First-principles data

compound	symmetry	system	functional	remark	result
TiO2 in the rutile structure	-	(101) film at +3% biaxial strain, space group P1, the ideal rutile cell's axes	PBEsol	not checked against measurements	unit-cell dimension a 4.682 Å; lattice parameter b 4.731 Å; c-axis lattice constant 2.923 Å; volume per formula unit 32.35 Å3; largest deviation of α, β or γ from 90° 2.3 deg
gaseous PH2(NHMe)	-	name: (methylamino)phosphine	ωB97X-D3(BJ)	-	zero-point vibrational energy 1.989 eV
S_Si substitutional defect at the (114) symmetric [1-10]-tilt grain boundary in C11b MoSi2	-	areal solute density 1/0.81 nm⁻²	PBEsol	not checked against measurements; the fracture surfaces are metastable	free-surface minus interface segregation energy per solute atom (Rice-Wang, negative = embrittling), with the solute at its as-cleaved surface site -1.33 eV
near-interface Si dangling bond with two Si neighbours and one O neighbour in La:HfO2/SiO2/Si(001)	-	depth 0.5 Å in the Si, upper (001) face against SiO2, interface 1	r²SCAN	one site in one model; one charge is only metastable; the same calculation in HSE06 failed its lab check	+1/0 trap level above the silicon valence band edge -0.06 eV; 0/-1 trap level above the silicon valence band edge 0.86 eV
FeSi-type RuSi	P2_13	Cl substitutional on Si	DD-RSH-CAM	this charge state isn't settled	nearest-neighbor Cl-Ru distance (charge state -1) 2.25 Å; distance of the Cl atom from the lattice site, charge -1 0.26 Å
gaseous GaH2(NMe2)	-	name: (dimethylamido)dihydridogallium	r2SCAN-D4//ωB97X-D3(BJ)	this method's mean absolute error is over its lab check's limit	vertical IE 8.15 eV
adsorbate-free amorphous HfO2	-	reaction Hf* + 2 AlCl3(g) → [2 Al in Hf's place, with 2 Cl adsorbed]* + HfCl4(g) at a top Hf atom (originally bonded to 5 O), periodic surface cell, 1.19 nm² in area	r2SCAN+rVV10	not checked against measurements; one patch of a glass that a learned potential made; the new atom lies far from the old one's site	reaction energy for the conversion step -3.94 eV
In-Ga-Zn oxide (amorphous, 2:1:2 metal atomic ratio)	-	Zn atom (bonded to 4 O; 3.33 Å from the defect) at interstitial H (charge -1; as a hydroxyl; nearest metals In at 2.6 Å, In at 2.6 Å, Zn at 2.7 Å, Zn at 2.8 Å and Zn at 3.0 Å)	r²SCAN	such values missed their lab check; a learned potential made the glass; it may ionize in a larger cell; metals trap two of the electrons, and in HSE06 such forms are almost never as stable as charge +1; includes a lasting rearrangement of the glass	⁶⁷Zn quadrupole coupling C_Q (eQV_zz/h) 27.2 MHz; EFG tensor asymmetry 0.38
amorphous In-Ga-Zn oxide (In:Ga:Zn = 1:3:2)	-	Zn atom (bonded to 3 O and 1 H; to 3 O without the defect; 1.69 Å from the defect) at an O vacancy holding one H (charge +1; as H on metal; the missing O was bonded to 1 In, 1 Ga and 1 Zn; nearest metals Zn at 1.7 Å, Ga at 2.0 Å, In at 2.6 Å, Ga at 3.1 Å and Ga at 3.2 Å)	r²SCAN	such values missed their lab check; a learned potential made the glass	⁶⁷Zn quadrupole coupling C_Q (eQV_zz/h) 23.6 MHz; EFG tensor asymmetry 0.48
α-cristobalite SiO2 cut along the (101) plane and hydroxylated to 4.9 Q³ Si–OH groups per nm²	-	etch step (*O)2SiF2 + CH3F(g) → (*O)SiF3 + *OCH3 (CH3F breaking the Si-O back bond; once the site has reacted with 1 HF), simulation box with 1.63 nm² in-plane area	transition-state theory on rev-vdW-DF2//r2SCAN+rVV10	r2SCAN+rVV10 missed its lab check on barriers	base-10 logarithm of the reaction rate in s⁻¹ per unoccupied site, starting from the gaseous reactant at 1 Torr and 25 °C -32.7; base-10 logarithm of the reaction rate in s⁻¹ per unoccupied site, starting from the gaseous reactant at 1 Torr and 250 °C -17.9; base-10 logarithm of the reaction rate in s⁻¹ per unoccupied site, starting from the gaseous reactant at 1 Torr and 600 °C -9.7; decadic logarithm of the barrier-crossing rate constant in s⁻¹ from the adsorbed state at 25 °C -29.3; decadic logarithm of the barrier-crossing rate constant in s⁻¹ from the adsorbed state at 250 °C -11.9; decadic logarithm of the barrier-crossing rate constant in s⁻¹ from the adsorbed state at 600 °C -2.5
Si	Fd-3m	pure shear stress on the (001) plane in the [100] direction	r²SCAN	this method missed its lab check; in r2SCAN an instability sets in before the peak	theoretical shear strength at the first true-stress peak 14.9 GPa; ideal-strength-to-shear-modulus ratio 0.180
step in which adsorbed CH3C(CH)C(CH2)CH3 and adsorbed O react to give adsorbed CH3C(CH)C(CH)CH3 and adsorbed OH on Ru(10-11)	-	-	rev-vdW-DF2	this method missed its lab check	transition-state energy relative to the separately adsorbed reactants 1.29 eV
amorphous InGaZnO4 cooled from the melt at 270 K/ps	-	O atom (bonded to 1 In, 1 Ga and 2 Zn at 1.88 to 2.18 Å), pristine, quenched model 3	r²SCAN	such values missed their lab check; a learned potential made the glass	¹⁷O quadrupole coupling constant (C_Q) 2.33 MHz; EFG tensor asymmetry 0.54
In-Ga-Zn oxide (amorphous, 4:1:1 metal atomic ratio)	-	O atom (neighbours In at 2.06 Å (which has 5 O), In at 2.13 Å (5 O), In at 2.21 Å (5 O), In at 2.45 Å (5 O); 2.4 Å from the defect) at an O vacancy (charge +2; the missing O was bonded to 2 In and 2 Ga; nearest metals Ga at 2.2 Å, In at 2.3 Å, In at 2.5 Å, Ga at 2.8 Å and Zn at 3.3 Å)	r²SCAN	not checked against measurements; a learned potential made the glass; includes a lasting rearrangement of the glass; without the cell's charged background, about 0.2 eV higher per unit of positive charge; with the core hole its sign may differ	O 1s binding energy shift in the initial-state approximation, relative to the O mean in the pristine film 0.59 eV; ΔEB(O 1s, initial state) with respect to the same site in the defect-free cell 0.82 eV
dissociation of ReBr2⁻ into ReBr and Br⁻ in the gas phase	-	-	ωB97M-V//ωB97X-D3(BJ)	not checked against measurements; a ground state's spin is unsure	dissociation energy at 0 K 3.29 eV
solid Ru(C7H7O)(C5H5) (C7H7O has SMILES CC([O-])=C1C=CC=C1)	-	molecular solid, P21/c, 4 f.u. per primitive cell	PBE0-D4//rev-vdW-DF2	the same calculation in rev-vdW-DF2 missed its lab check on differences between like compounds	electronic sublimation energy (no vibrational corrections) 101.1 kJ mol⁻¹; estimated sublimation enthalpy ΔH_sub at 298 K (static ΔE_sub − 2RT) 96.2 kJ mol⁻¹; ΔE_disp (D4 part of the static sublimation energy) 95.4 kJ mol⁻¹
copper arsenide Cu2As	P4/nmm	r2SCAN-optimized geometry	LAK + Boltzmann transport with a constant mean free path	the same calculation in r2SCAN missed its lab check	295 K Hall concentration (unsigned, from the mean Hall coefficient) 7.72 ×10²² cm⁻³; ratio of Hall mobility to mean free path (in nm) at 295 K 0.767 cm² V⁻¹ s⁻¹
diamond (C)	-	substitutional W, each chemical potential set to the energy per atom of the pure element	rev-vdW-DF2 with HSE06 band edges	not converged with the cell's size; not checked against measurements	midgap formation energy 13.84 eV; favored charge state for the Fermi level at the gap center 0.00 e
V_O near the a-Al2O3/bixbyite-In2O3(001) interface	-	0.1 Å from interface 1 on the amorphous Al2O3 side	r²SCAN	one site in one model; one charge is only metastable; a nearby site is lower; a lower state of another sort isn't counted; includes a wider rearrangement of the stack; a lower structure may be missing; the same calculation in HSE06 missed its lab check	thermodynamic charge transition level ε(+2/+1) above the valence-band maximum of bixbyite In2O3 2.08 eV; thermodynamic charge transition level ε(+2/0) above the valence-band maximum of bixbyite In2O3 1.96 eV
reaction GeCl2(OH)2⁺(g) → GeCl2(OH)⁺(g) + OH(g)	-	-	ωB97M-V//ωB97X-D3(BJ)	not checked against measurements	dissociation energy at 0 K 1.30 eV
gas-phase dissociative electron attachment e⁻ + CH2SiMe3 → SiMe3⁻ + CH2	-	parent molecule: trimethylsilylmethyl radical	CCSD(T)//ωB97X-D3(BJ)	not checked against measurements	Eth (thermochemical, 0 K) 3.43 eV
molybdenum phosphide MoP	P-6m2	freestanding 1.75 nm thick membrane with (0001) surface orientation, made, 11-atomic-layer slab with two Mo-terminated surfaces	PBEsol on rescaled r2SCAN geometries	-	N(EF) 0.537 states/(eV atom)
gas-phase reaction SiMe2(OMe)2 + HF → SiMeF(OMe)2 + CH4	-	-	PBE0-D3(BJ)	not checked against measurements; the barrier from the reactants' complex may be much higher	HTS − ΣH(separated reactants) at 298 K, one step 122.5 kJ mol⁻¹; entropy of the transition state relative to the separated reactants at 298 K and 1 bar, single step -155 J/(mol K)
a single Ni adatom at a B step (with a triangular microfacet) of Ni(111)	-	-	transition-state theory on RPBE	the same calculation in r2SCAN+rVV10 missed its lab check on barriers; the prefactor is assumed, and may be tenfold off	exchange rate per path for step descent at 25 °C 6.5e+07 s⁻¹; exchange rate per path for step descent at 100 °C 5.3e+08 s⁻¹; exchange rate per path for step descent at 250 °C 5.9e+09 s⁻¹; exchange rate per path for step descent at 400 °C 2.2e+10 s⁻¹